Calculated properties

Calculations on the V_O–Ti_Mg complex in rock-salt magnesium oxide (charge 0, spin 1, about C4v symmetry, nucleus: Mg with 6 O at 2.09 to 2.11 Å, 3.07 Å from the atom with the most spin, mean of 4 alike) with HSE yield a quadrupole coupling eQVzz/h of ²⁵Mg of -0.37 MHz and a net spin on the atom (in its Voronoi cell) of 0.003 electrons.
With DD-PBE0 on HSE06 geometries, we obtain for Mg on B's site next to a vacancy of B in BN (space group F-43m) (charge -1, spin 1/2, about C1 symmetry, nucleus: Mg with 4 N at 1.86 to 1.97 Å, part of the defect, 2.81 Å from the atom with the most spin) (remark: the ground state is unsure) a quadrupole coupling eQVzz/h of ²⁵Mg of 11.3 MHz and a net spin on the atom (in its Voronoi cell) of -0.001 electrons.
Calculations on the Liᵢ–Mg_Hf complex in monoclinic hafnium oxide (space group P2₁/c) (charge 0, spin 1/2, about C1 symmetry, nucleus: Mg with 6 O at 2.01 to 2.27 Å and 1 Li at 2.35 Å, part of the defect, 2.26 Å from the atom with the most spin) with DD-PBE0 on HSE06 geometries (remark: this charge is never the stable one) yield a quadrupole coupling eQVzz/h of ²⁵Mg of 6.89 MHz and a net spin on the atom (in its Voronoi cell) of -0.004 electrons.